orthorhombic MgHfS3 [Fddd] / DFT-r2SCAN / volume per atom: 21.2 Å³/atom